DFT results

1. Ce2Ni2Sn [Immm]: PBEsol net spin moment 0.11 μB per atom